Computed values

| Crystal | Symmetry | System | Theory | Result |
|---|---|---|---|---|
| rhombohedral ordered MgS0.5Te0.5 | R3m, No. 160 | - | M06-SX | calculated band gap E_g 2.4 eV |
| triclinic RbLi2InBr5Cl | P1, No. 1 | external pressure of 1 GPa | DFT (r2SCAN) | static dielectric constant κ 7 |